β-silicon nitride, starting from the P63 structure
functional: r²SCAN
relative energy E$_{rel}$ (reference: P63/m structure): 0.02 meV atom⁻¹